Calculated properties

Calculations on Ba3Se2S (space group C2/c) with r²SCAN+rVV10 yield a mean on site force constant (Ba) of 70 N/m, a mean on site force constant (Se) of 62 N/m and a mean on site force constant (S) of 55 N/m.
Calculations on skutterudite Ir2Sn3Se3 with r2SCAN yield a rms displacement along one axis at 298 K (Sn) of 0.076 Å, a rms displacement along one axis at 298 K (Ir) of 0.060 Å and a rms displacement along one axis at 298 K (Se) of 0.071 Å.
Calculations on cubic hafnium(IV) nitride (temp. 300 K) with r2SCAN yield a lattice thermal conductivity of 6.8 W/(m K), an isotopically pure lattice thermal conductivity of 7.3 W/(m K), a lattice thermal conductivity in 100 nm grains of 5.6 W/(m K), a lattice thermal diffusivity of 2.3 mm²/s, an isochoric heat capacity of 2.91 MJ/(m³ K) and a heat capacity weighted anharmonic linewidth percent of frequency of 1.4.
With r²SCAN+rVV10, we obtain for GdNaCl4 (space group P-1) a highest phonon frequency of 301 cm-1, a highest longitudinal phonon frequency at gamma of 301 cm-1, a mean phonon frequency of 150 cm-1, a Debye temperature of the mean phonon frequency of 288 K, a widest phonon gap of 0 cm-1 and a zero point energy of 27.9 meV/atom.
Calculations on RhInF6 (space group R-3) with r2SCAN yield a highest phonon frequency of 624 cm-1, a highest longitudinal phonon frequency at gamma of 624 cm-1, a mean phonon frequency of 298 cm-1, a Debye temperature of the mean phonon frequency of 572 K, a widest phonon gap of 103 cm-1 and a zero point energy of 55.4 meV/atom.
Calculations on the inner-shell 3d5/2 electrons of Ge atoms in Zr3GeO8 (space group I-42m) with HSE06 yield a binding energy from the valence band top of 28.22 eV.
With r2SCAN, we obtain for NbRhO4 (space group I41md) (temp. 300 K) a lattice thermal conductivity within one 100 nm grain (a) of 7.2 W/(m K), a lattice thermal conductivity within one 100 nm grain (b) of 7.2 W/(m K) and a lattice thermal conductivity within one 100 nm grain (c) of 6.7 W/(m K).
Calculations on TiZrBa2S6 (space group R-3m) with r²SCAN + spin-orbit coupling (remark: The undoped crystal's own electrons and holes change the coefficient by 10 μV/K or more up to 10¹⁸ per cm³ at 300 K, up to 10¹⁹ at 600 K and up to 10²⁰ at 900 K, and the second set's often at heavier doping and lower temperature too. Those values, of which some even have their sign reversed, hang on the gap, and on giving electrons and holes the same relaxation time. r2SCAN usually makes a gap too narrow. HSE06 gives these bands a gap of 0.64 eV) yield a undoped carriers of each sign (300 K) of 3e+17 per cm³, a undoped carriers of each sign (600 K) of 5.5e+18 per cm³ and a undoped carriers of each sign (900 K) of 2.3e+19 per cm³.